Calculated properties

r2SCAN+rVV10 predicts that one CH4 molecule in porous carbon-doped oxide (SiCOH) with a methyl-to-silicon ratio of 2:3 (Si<sub>27</sub>C<sub>18</sub>O<sub>45</sub>H<sub>54</sub> supercell) (at one cell's lowest site, centred 2.91 Å from the nearest atom of the undisturbed glass, closest contact H to H 2.51 Å) (remark: not checked against measurements; the glass is a bond-switching model) has an E(host + dissolved gas) − E(host) − E(free gas) of -0.23 eV and a zero-point energy correction to the solution energy of 0.03 eV. r2SCAN with semicore states predicts that an O atom (bonded to 1 In, 1 Ga and 1 Zn at 1.86 to 2.16 Å) in amorphous indium gallium zinc oxide with an atomic ratio of In:Ga:Zn = 1:3:2 (defect-free, quenched sample 3) (remark: such values missed their lab check; a learned potential made the glass) has a ¹⁷O QCC (C_Q) of 5.27 MHz. LDA on r2SCAN+rVV10 geometries gives a free-standing HfO<sub>2</sub> slab (parent phase: polar orthorhombic Pca21, orientation: (100), cation layers: 6) (polar axis c, in-plane lattice relaxed, with areas as cut, bare) (remark: not checked against measurements) an energy of the parent bulk crystal relative to the bulk monoclinic (P21/c) phase of 48.6 meV per cation. RPBE on r2SCAN+rVV10 geometries predicts that single Mo atom on freestanding pristine monolayer ZrS<sub>2</sub> in the 1T phase (remark: the same calculation in r2SCAN+rVV10 missed its lab check; may not be converged) has an E<sub>sheet</sub> + E<sub>free</sub> atom − E<sub>sheet</sub>+atom at the most stable site of 3.62 eV and a ΔE<sub>TS</sub> for atom permeation, referenced to the gas-phase atom of -1.26 eV. r2SCAN+rVV10 predicts that O atom adsorbed on the clean Rh(111) surface (coverage 1.01 per nm²) has a sum of the net atomic Bader charges over the adsorbate of -0.79 e, a ΔWF on adsorption of 0.13 eV and an absolute Hirshfeld spin moment of the adsorbate of 0.00 Bohr magnetons. transition-state theory on r2SCAN+rVV10 predicts that the reaction Si2H6(g) → Si2H5* + H* (dissociative adsorption) at neighbouring atoms of two dimers in one row (bare Si and bare Si) on clean Si(001)-2×1 (2.36 nm² cell) (remark: this method missed its lab check on barriers) has a log rate (base 10, s⁻¹ per free site) with the gas at 1 Torr as the initial state, at 400 °C of 4.4, a log rate (base 10, s⁻¹ per free site) with the gas at 1 Torr as the initial state, at 600 °C of 3.6, a log rate (base 10, s⁻¹ per free site) with the gas at 1 Torr as the initial state, at 800 °C of 3.2, a log rate (base 10, s⁻¹ per free site) with the gas at 1 Torr as the initial state, at 1000 °C of 2.9, a base-10 logarithm of the rate constant (s⁻¹) at 400 °C, with the adsorbed state as the initial state of 10.8 and a base-10 logarithm of the rate constant (s⁻¹) at 600 °C, with the adsorbed state as the initial state of 10.9. HSE06 gives a Rh-on-Zn substitution in ZnO (net spin 1 μB at charge +2 and 2 μB at charge +1) an ε(2+/1+) − E<sub>v</sub> of 0.76 eV and an E<sub>c</sub> − ε(2+/1+) of 1.78 eV. HSE06 on r2SCAN geometries predicts that a Ga atom (bonded to 5 O; 3.68 Å from the defect) at interstitial H (charge -1; as a hydroxyl; nearest metals Ga at 2.4 Å, Ga at 2.5 Å, In at 2.6 Å, Ga at 2.7 Å and In at 2.9 Å) in amorphous indium gallium zinc oxide with an atomic ratio of In:Ga:Zn = 1:4:1 (remark: such values missed their lab check; a learned potential made the glass; metals trap two of the electrons, and in HSE06 such forms are almost never as stable as charge +1; includes a lasting rearrangement of the glass) has a ⁷¹Ga quadrupolar coupling constant C_Q of 11.9 MHz. GGA-PBEsol gives the polar Pca2₁ phase of Hf<sub>0.5</sub>Zr<sub>0.5</sub>O<sub>2</sub> with 3.12 cat.% Sr and compensating vacancies on 1.56% of O sites ((111) film at +3% biaxial strain, one quasi-random Zr16Hf15SrO63 cell, single domain, axis 1 the long one and 3 along the polarization as counted from fluorite) (remark: not checked against measurements; functionals disagree widely) an e<sub>33</sub> of -1.48 C/m2. HSE06 gives Hf<sub>0.5</sub>Zr<sub>0.5</sub>O<sub>2</sub> in the polar orthorhombic Pca2_1 structure doped with Ge at 6.25% of cation sites and containing uncompensated O vacancies at 1.56% of O sites (stress-free, one quasi-random Hf15Zr15Ge2O63 cell, single domain, axis 1 the long one and 3 along the polarization as counted from fluorite) (remark: not checked against measurements) an elastic constant C<sub>11</sub> of 318 GPa, an elastic constant C<sub>22</sub> of 380 GPa, an elastic constant C<sub>33</sub> of 372 GPa, an elastic constant C<sub>23</sub> of 123 GPa, an elastic constant C<sub>13</sub> of 88 GPa and an elastic constant C<sub>12</sub> of 121 GPa. HSE06-D3(BJ)//r2SCAN+rVV10 gives MoCl5 adsorbed on a full inhibitor layer of butanethiol (bound by BuSH → C4H9S* + H*; 0.7 per nm²) on dehydrated a-SiO<sub>2</sub> (1.4 free OH nm⁻², strained and exposed Si) (1.45 nm² cell) (remark: not checked against measurements; one patch of a glass that a learned potential made; the slab has a lower form) a molecular adsorption energy (negative if bound) of -1.04 eV. HSE06 on r2SCAN+rVV10 geometries gives a parallel bilayer of boron phosphide on MoS2 in AbA Ca stacking (sites lettered from the bottom, anions in capitals, strained to a common lattice) (remark: not checked against measurements) a valence band edge E<sub>v</sub>(K) relative to the vacuum above the top surface of -5.439 eV, a fraction of the VBM probability density in layer 1 from the bottom of 4 %, a fraction of the VBM probability density in layer 2 from the bottom of 96 %, a conduction band minimum at K relative to the top vacuum level of -4.157 eV, a layer-projected weight of the conduction band minimum (CBM) on layer 1 from the bottom of 100 % and a layer-projected weight of the conduction band minimum (CBM) on layer 2 from the bottom of 0.00 %. CCSD(T)//PBE0-D3(BJ) gives the gas-phase reaction [In(OEt)]2 → 2 In(OEt) (remark: not checked against measurements) a dissociation enthalpy (T = 298 K) of 160.4 kJ/mol. r2SCAN-D4//ωB97X-D3(BJ) gives O⁻ production by DEA to gas-phase MoOBr<sub>4</sub> with MoBr<sub>4</sub> as the neutral fragment (remark: not checked against measurements) a thermodynamic threshold (T = 0 K) of 3.38 eV. ωB97M-V//ωB97X-D3(BJ) predicts that the homogeneous gas reaction in which RhCl3 oxidatively adds NH3 to afford RhH(NH2)Cl3 (remark: this method missed its lab check on transition metals' reaction enthalpies; a ground state's spin is unsure; a species has a lower, rearranged form) has a ΔH<sub>rxn</sub> at 298 K of 56.8 kJ/mol, a Gibbs free energy change for the reaction at 100 °C and 1 bar of 108.6 kJ/mol, a Gibbs free energy change for the reaction at 200 °C and 1 bar of 122.0 kJ/mol, a Gibbs free energy change for the reaction at 300 °C and 1 bar of 134.9 kJ/mol and a Gibbs free energy change for the reaction at 400 °C and 1 bar of 147.5 kJ/mol. HSE06 on r2SCAN geometries predicts that a Ga atom (bonded to 4 O at 1.83 to 1.92 Å) in amorphous InGaZnO4 of low density (5.24 g/cm³) (defect-free, quenched sample 7) (remark: such values missed their lab check; a learned potential made the glass) has a ⁷¹Ga quadrupolar coupling constant C_Q of 20.9 MHz. rev-vdW-DF2 gives Al/Ir-terminated IrAl(110) with adsorbed Al(CH<sub>3</sub>)F<sub>2</sub> (remark: this method missed its lab check) an E<sub>ads</sub> (negative if bound) of -2.03 eV and a formation energy (reference phases: Al(s), CH<sub>4</sub>(g), HF(g), H<sub>2</sub>(g)) of -4.09 eV. r2SCAN + Boltzmann transport gives ZrSi(010)-Zr (CrB prototype), flat clean surface (cut with its top layer 0.67 Å above the next (Si) layer, primitive surface cell) (remark: this method missed its lab check on pure metals) a complement of the specularity parameter, 1 - p (0 for specular scattering) of 0.055, a surface-scattering contribution to the resistivity–thickness product per surface, thick-film limit, averaged over current directions of 1.92 μΩ cm nm, a thickness-normalized surface resistivity contribution, Δρ·t per surface, thick film, [001] current direction of 2.64 μΩ cm nm, a thickness-normalized surface resistivity contribution, Δρ·t per surface, thick film, [100] current direction of 1.21 μΩ cm nm, a non-specularity 1 − p of electron scattering, unrelaxed geometry (0 if specular) of 0.063 and a thickness-normalised excess resistivity Δρ·d for one surface of a thick film, 100% diffuse scattering of 35.14 μΩ cm nm. RPBE//rev-vdW-DF2 gives the fragmentation of adsorbed SiHOCH<sub>3</sub> into CH<sub>3</sub>O and SiH adspecies on Si-terminated NbSi<sub>2</sub>(10-12) (remark: the surface itself rearranges) a forward barrier E<sub>a</sub>,fwd, referenced to the adsorbed reactant of 0.30 eV. DLPNO-CCSD(T)/CBS//B3LYP-D4 plus ωB97M-V/SMD solvation gives the aqueous cleavage of the Si-O bond of Si(OH)3-OSi(OH)3 (a cluster model of SiO2) by OH⁻ (3 further explicit waters, etchant at 1 mol/L, associative path) (remark: this method missed its lab check) a largest free energy barrier at 25 °C measured from the reactants or any preceding minimum of 46.2 kJ/mol and a log10 of the pseudo-first-order Eyring rate constant per bond in s⁻¹ at 25 °C and 1 mol/L etchant of 4.7. r2SCAN+rVV10 gives a slab model of the tetragonal Hf<sub>0.5</sub>Zr<sub>0.5</sub>O<sub>2</sub> (101) surface (P42/nmc, free-standing, 5 cation layers) (indexed on a 3.6 × 3.6 × 5.2 Å cell, Hf and Zr in alternate planes, with 2 × (O replaced by NH) on each face per 45 Å² cell) (remark: not checked against measurements; sensitive to the arrangement of H) a cation interlayer relaxation Δd_1,2 vs. bulk (counted from the higher-E<sub>vac</sub> surface) of -1.4 %, a cation interlayer relaxation Δd_2,3 vs. bulk (counted from the higher-E<sub>vac</sub> surface) of -0.3 %, a cation interlayer relaxation Δd_3,4 vs. bulk (counted from the higher-E<sub>vac</sub> surface) of -0.3 % and a cation interlayer relaxation Δd_4,5 vs. bulk (counted from the higher-E<sub>vac</sub> surface) of -1.4 %. r2SCAN+rVV10 gives the (10-10)-oriented 180° domain wall in ZnSe with the wurtzite structure (the zigzag inversion boundary IDB*) (remark: not checked against measurements) an areal energy density of the domain wall of 149.4 mJ/m², an areal energy barrier for rigid domain-wall motion by one step of 237.4 mJ/m², a depinning field for rigid motion of the whole domain wall at 0 K of 27 MV/cm and a ΔP between the adjacent domains of 116.6 μC/cm². ωB97M-V//ωB97X-D3(BJ) predicts that I⁻ production by DEA to gas-phase ZnFI with ZnF as the neutral fragment (remark: not checked against measurements) has a thermodynamic threshold (T = 0 K) of 0.26 eV. PBEsol on rescaled r2SCAN geometries predicts that cleavage through a sheet of Sc on Al sites in the (111) plane of Al (Fm-3m) (3.63 Sc per nm² or 1 per 4 primitive cells of the plane, neutral cell, cut between atomic planes 2.30 Å apart) (remark: not checked against measurements) has a relaxed work of separation W<sub>sep</sub> (both surfaces combined) of 2.06 J m⁻².